## amorphous Si3N4 film surface with NH2 and NH site densities of 4.3 and 4.3 nm⁻², respectively, inhibitor layer of iodoethane (bound by EtI + H* → C2H5* + HI), simulation cell cross-section 1.16 nm²
HSE06-D3(BJ)//r²SCAN+rVV10 results
remark: r2SCAN+rVV10 missed its lab check on layers' densities and losses; one patch of a glass that a learned potential made; the full layer is unfavourable at 200 °C and 100 Pa; the slab has a lower form; this layer may not form
saturation coverage θ_sat (filled until no sites remain or further molecules gain over 0.5 eV less than the first): 5.2 molecules per nm²

## methylated amorphous SiO2 (a model of SiOCH), with 2.8 Si-CH3 and 1.4 OH per nm², inhibitor layer of chlorotrimethylsilane (bound by SiMe3Cl + H* → SiC3H9* + HCl), 1.45 nm² cell
r²SCAN+rVV10 results
remark: this method missed its lab check on layers' densities and losses; another form might fill its gaps; one patch of a glass that a learned potential made; the slab may have a lower form; this layer may not form
differential adsorption reaction energy per molecule, 0 → 0.7 molecules/nm² (negative = exothermic): -0.29 eV
differential adsorption reaction energy per molecule, 0.7 → 1.4 molecules/nm² (negative = exothermic): 0.93 eV

## Si(100)-(2×1), with one Cl on each dimer atom, then modified (Cl replaced by F: 5.1 per nm²), recoil ejection of SiF from the surface, kick along the outward normal to the group SiF as a whole, which has 3 Si-Si bonds to the surface and whose Si lies 1.93 Å below the highest atom, 1.18 nm² cell at 0 K, one trajectory after a recoil of 8.482 eV
r²SCAN molecular dynamics results
maximum atomic displacement in the slab as the SiF clears the surface: 1.38 Å

## bare (0001) face of ruthenium, reaction Ta(NtBu)(NMe2)3 → Ta(NMe2)3* + NtBu* (Ta(NtBu)(NMe2)3 = (tert-butylimido)tris(dimethylamido)tantalum), at a gas pressure of 10 Pa, in a 1.01 nm² simulation cell
transition-state theory on r²SCAN+rVV10 results
remark: this method missed its lab check on sticking probabilities; crowded by its periodic images; with estimated vibrations
log10(A / s⁻¹) for the reaction from the adsorbed state at 250 °C: 13.1
lg(k/s⁻¹) for the reaction starting from the adsorbed state, 250 °C: 5.6

## O vacancy near the interface of SiO2-on-Si(001) (structure model 2), 1.4 Å into the amorphous SiO2 from interface 1, total charge +1, reaction: Si-H-Si → Si-Si + H on a nearby anion
DFT-r2SCAN results
remark: one path at one site in one model; not checked against measurements
activation barrier in the forward direction: 2.02 eV
backward barrier: 1.47 eV
ΔE_rxn: 0.56 eV

## bare C54-TiSi2(001), Cl atom (bonded to Ti of the surface; one of 3 alike) of reacted Si2Cl6 (split into Cl2Si2 (on Si and Ti), 3 × Cl (on Ti) and Cl (on Si and Ti)), coverage 0.64 per nm²
RPBE ΔSCF on r²SCAN+rVV10 geometries results
remark: its lab check passed, but had no case like this; the thin slab distorts; the surface is metastable, as it has a lower form; other products may be lower
Cl 2p3/2 XPS peak position on a Fermi-referenced binding-energy scale calibrated with one measured line: 197.79 eV

## alpha-Al2O3 (R-3c), interstitial Ru, net spin 1 μB at charge +1 and 2 μB at charge 0
HISS results
remark: the spin is unsure; such values missed their lab check
reorganisation energy λ for q = +1, starting at the q = 0 equilibrium geometry: 1.68 eV
Huang–Rhys factor on the q = +1 potential energy surface, starting from the q = 0 structure: 22
ħω_eff, charge state q = +1, along the +1/0 configuration coordinate: 68 meV
reorganisation energy λ for q = 0, starting at the q = +1 equilibrium geometry: 1.73 eV
Huang–Rhys factor on the q = 0 potential energy surface, starting from the q = +1 structure: 24
ħω_eff, charge state q = 0, along the +1/0 configuration coordinate: 65 meV

## the aqueous cleavage of the Si-O bond of Si(OSiH3)F2-OSiH3 (a cluster model of SiO2) by HF with H3O⁺, 3 further explicit waters, etchant at 1 mol/L, its parts already together, associative path
r²SCAN-D4/SMD//B3LYP-D4 results
remark: this method missed its lab check
Gibbs free energy of activation ΔG‡ at 25 °C for the greatest climb from the reactants or any previously reached minimum: 50.1 kJ mol⁻¹
log10 of the pseudo-first-order Eyring rate constant per bond in s⁻¹ at 25 °C and 1 mol/L preassociated etchant: 4.0

## bare amorphous InGaZnO4, Cl atom (bonded to Ga of the surface) of reacted BCl3 (split into BCl2 (on O and Zn) and Cl (on Ga)), coverage 0.86 per nm²
PBEsol ΔSCF on r²SCAN+rVV10 geometries results
remark: its lab check passed, but had no case like this; one small patch, and a learned potential made the glass; other products may be lower
Cl 2p3/2 binding energy (referenced to the vacuum level of the adsorbate-free surface, calibrated to one measured line): 204.68 eV

## free pair of neutral potassium and silver atoms, lowest-lying state found, measured from the free-atom dissociation limit
scalar-relativistic r²SCAN results
remark: not checked against measurements
two-body interaction energy at 1.2 Å separation: 53.95 eV
two-body interaction energy at 1.3 Å separation: 35.80 eV
two-body interaction energy at 1.4 Å separation: 23.68 eV
two-body interaction energy at 1.5 Å separation: 15.57 eV
two-body interaction energy at 1.6 Å separation: 10.16 eV
two-body interaction energy at 1.8 Å separation: 4.084 eV

## the gas-phase dissociative ionization e⁻ + SnMe(NH2)2 → SnMe(NH2) + NH2⁺ + 2 e⁻
B2GP-PLYP-D3(BJ)//ωB97X-D3(BJ) results
remark: not checked against measurements
thermochemical threshold at 0 K: 12.62 eV

## hydroxylated bixbyite In2O3(111) surface with 3.4 bridging OH/nm², band of the symmetric Si-C stretch of CH3 bonded to Si (one mode per cell) at the reacting site after the step O-H* + SiMe3(NMe2) → O-SiMe3* + HNMe2, supercell cross-section 1.8 nm²
rev-vdW-DF2 results
remark: the product may have lower forms
mean length of the bonds involved in the stretch: 1.884 Å

## Mo (Im-3m), C-C pair (interstitial C), 108-site supercell, 2.86 Å apart, sharing 2 host neighbours, each C beside 6 Mo
PBEsol on rescaled r²SCAN geometries results
remark: not checked against measurements; the interaction reaches far, so further shells and periodic images may matter
E_bind (> 0 attractive, < 0 repulsive): 0.374 eV

## hydroxylated monoclinic HfO2(-111), with 2.3 terminal OH and 2.3 bridging OH per nm², band of the bend of OH bonded to two Hf (the 2nd highest in wavenumber of 5 such; one mode per cell) at the reacting site before the step O-H* + O-HfCl3* → (O)2HfCl2* + HCl (earlier: HfCl4 binds at O-H and loses Cl as HCl), 1.3 nm² cell
DFT-PBEsol results
remark: such values missed their lab check in r2SCAN+rVV10
harmonic vibrational frequency: 1029 cm⁻¹

## regular Si-O bond near the interface of Si4O5N2 on Si(001), 0.7 Å into the Si from interface 1, total charge 0, reaction: Si-O + H2 → Si-H + H-O
r²SCAN + transition-state theory with a kT/h prefactor results
remark: one path at one site in one model; not checked against measurements
log10(k_forward [s⁻¹]), ZPE included, at 125 °C: -2.2
log10(k_forward [s⁻¹]), ZPE included, at 400 °C: 4.2
log10(k_rev/s⁻¹) with zero-point energy correction at 125 °C: -1.2
log10(k_rev/s⁻¹) with zero-point energy correction at 400 °C: 4.8

## gas-phase reaction Al(Me-amd)(CH3)2 → Al(CH3NC(CH2)NCH3)(CH3) + CH4, Me-amd: N,N'-dimethylacetamidinate
ωB97M-V//PBE0-D3(BJ) results
remark: not checked against measurements
reaction enthalpy ΔrH at T = 298 K: 134.9 kJ mol⁻¹

## inward diffusion of O at the Al-terminated γ-TiAl(110) surface, indices of the four-atom cell, 1.5 O atoms/nm², from its most stable site up to 2.15 Å deep to that 2.15 to 5 Å deep
rev-vdW-DF2 results
remark: not checked against measurements
ZPE-uncorrected overall barrier: 1.42 eV
zero-point energy (ZPE) contribution to the activation barrier: -0.03 eV
attempt frequency at 300 °C: 8.1e+12 s⁻¹

## AlEt3 adsorbed on TiN(111), with a full layer of NH in the places of the next N, molecular adsorption, coverage 1.08 nm⁻²
vdW-DF2 results
remark: an idealized termination
shortest interfacial Al-N bond, adsorbate Al to substrate N: 2.20 Å

## dissociative electron ionisation of an isolated SiHClBr molecule into SiHBr⁺, atomic chlorine and 2 outgoing electrons
r²SCAN-D4//ωB97X-D3(BJ) results
remark: not checked against measurements
thermochemical threshold at 0 K: 12.41 eV

## amorphous InGaZnO_x (In/Ga/Zn molar ratio 1/1/2), Zn atom (bonded to 4 O; to 5 O without the defect; 2.40 Å from the defect) at an O vacancy holding one H (charge +1; as H on metal; the missing O was bonded to 1 In, 1 Ga and 1 Zn; nearest metals Ga at 1.6 Å, In at 2.1 Å, Zn at 2.4 Å, Zn at 3.2 Å and Zn at 3.3 Å)
DFT-r2SCAN results
remark: such values missed their lab check; a learned potential made the glass
⁶⁷Zn quadrupolar coupling constant C_Q: 31.5 MHz
asymmetry parameter η of the electric field gradient tensor: 0.61

## VOCl3 + SiH4 → VO(SiH3)Cl2 + HCl (silylation, gas phase)
ωB97X-D3(BJ) results
remark: a species has a lower, rearranged form
ΔSr(T = 298 K, P = 1 bar): 22.0 J/(mol K)
ZPE contribution to the enthalpy of reaction: -3.4 kJ mol⁻¹

## Al0.75Sc0.25N in the zinc blende structure with zinc occupying 8.33% of the cation sites and oxygen 8.33% of the anion sites, zero external stress, random alloy modelled by one Al32Sc12Zn4N44O4 SQS
r²SCAN+rVV10 results
remark: not checked against measurements
a: 4.502 Å

## alpha-germanium selenide (Pnma), H incorporated on the Se sublattice
DFT-HSE06 results
remark: this method missed its lab check
maximum stable charge state, q_max: 1 e
q_min (lowest stable charge state): -1 e

## zinc-blende GaAs (F-43m), vacancy of Ga, charge 0, spin 3/2, about C3v symmetry, nucleus: As with 4 Ga at 2.45 to 2.47 Å, 6.9 Å from the atom with the most spin, mean of 6 alike
DD-PBE0 on HSE06 geometries results
arsenic-75 quadrupolar coupling constant CQ: 13.1 MHz
integrated spin magnetization in the atom's Voronoi volume: 0.045 electrons

## gaseous trimethyl(pyrrolidino)silane (SiMe3(NC4H8)), C atom (bonded to 2 H, N and C; one of 2 alike), gas phase, single molecule
HSE06 ΔSCF on r²SCAN+rVV10 geometries results
C 1s XPS binding energy on the vacuum scale with single-line experimental calibration: 291.04 eV
C 1s BE shift from C with 4 bonded H neighbors in CH4 vapor: 0.20 eV

## Ti-doped orthorhombic Pbcn HfO2 with 6.25% of cation sites doped, in-plane lattice fixed to the polar phase's (001) plane at -1% biaxial strain, most stable orientation of this phase, one Hf30Ti2O64 special quasirandom structure
r²SCAN+rVV10 results
remark: not checked against measurements
energy above the polar Pca2_1 film: 38.3 meV per formula unit

## bond scission of adsorbed AlHBr2 that gives AlHBr* and Br* on tungsten (110)
r²SCAN+rVV10//rev-vdW-DF2 results
remark: the same calculation in rev-vdW-DF2 missed its lab check; the saddle is mainly another motion than the bond's breaking
reaction barrier measured from the adsorbed reactant: 0.08 eV
transition-state energy referenced to the vapor-phase reactant: -3.29 eV

## RuH2(PF3)(ads) → RuH(PF3)(ads) + H(ads) on Al-terminated RuAl(100)
harmonic transition-state theory on r²SCAN+rVV10//rev-vdW-DF2 results
remark: the same calculation in rev-vdW-DF2 missed its lab check on barriers
log10 of the forward rate constant in s⁻¹ at 200 °C: 3.8
log10 of the forward rate constant in s⁻¹ at 300 °C: 5.6
log10 of the forward rate constant in s⁻¹ at 400 °C: 6.8
log10 of the backward rate constant in site⁻¹ s⁻¹ at 300 °C and unit coverages: 13.0

## single Al adatom on the Pd(111) surface
r²SCAN+rVV10 results
remark: this method missed its lab check on barriers; the slab's magnetism may be an artefact
surface migration energy by the hopping mechanism, easiest direction: 0.179 eV

## the gas-phase ion-pair formation e⁻ + TaOF3 → TaF3⁺ + O⁻ + e⁻
PBE0-D3(BJ)//ωB97X-D3(BJ) results
remark: not checked against measurements
thermochemical threshold at 0 K: 14.63 eV

## an isolated pair of neutral Ca and Ir atoms, lowest electronic state found, relative to the separate atoms
scalar-relativistic Hartree-Fock results
remark: not checked against measurements
two-body interaction energy at 0.3 Å separation: 8772.6 eV
two-body interaction energy at 0.35 Å separation: 5882.5 eV
two-body interaction energy at 0.4 Å separation: 4049.3 eV
two-body interaction energy at 0.45 Å separation: 2849.3 eV
two-body interaction energy at 0.5 Å separation: 2055.7 eV
two-body interaction energy at 0.6 Å separation: 1143.5 eV

## GaN(0001):H, reaction NH3(g) + H* → NH2* + H2(g) (exchange with a surface group; the molecule's H atom bonds to the surface group's H atom, and the rest of the molecule stays on the surface) at a surface Ga atom, H on 3 of every 4 surface atoms, 1.05 nm² slab cell
transition-state theory on RPBE//r²SCAN+rVV10 results
remark: not checked against measurements
lg(r/s⁻¹) per free surface site, gas → TS, 1 Torr, 700 °C: 2.0
lg(r/s⁻¹) per free surface site, gas → TS, 1 Torr, 900 °C: 2.4
lg(r/s⁻¹) per free surface site, gas → TS, 1 Torr, 1100 °C: 2.8
log₁₀ of the first-order rate constant for reaction from the adsorbed state, in s⁻¹, at 700 °C: 6.6
log₁₀ of the first-order rate constant for reaction from the adsorbed state, in s⁻¹, at 900 °C: 7.9
log₁₀ of the first-order rate constant for reaction from the adsorbed state, in s⁻¹, at 1100 °C: 8.8